DFT results

With DFT (r2SCAN), we obtain for chromium impurity at the (10-12)[1-210] symmetric tilt boundary in hexagonal close-packed ruthenium (most energetically favourable site, 1 impurity atom per 0.69 nm²) a shortest Cr-Ru distance from the solute of 2.48 angstrom, a q_Bader of the Cr solute of 0.81 e, a m_Hirshfeld of the Cr solute of 1.06 μ_B and a Voronoi volume of the Cr solute of 12.5 Å^3.